Simulation summary

hcp aluminum; r2SCAN; net magnetization: 0.00 μB per atom